Simulation summary

rev-vdW-DF2 gives Hf2ZrS3Se3 (space group P3m1) a ΔEf of -1.5 eV atom⁻¹.
PBEsol gives In3Cu5O4 (space group C2/m) a ΔEf of -0.4 eV atom⁻¹.